Computed values

Formula & Functional & Remark & Reaction enthalpy at 298 K [kJ/mol] \\
\hline
the gas-phase reaction Hf(NMe2)4 + H2O → Hf(NMe2)3(OH) + HNMe2 & r2SCAN-D4//PBE0-D3(BJ) & not checked against measurements & -61.9 \\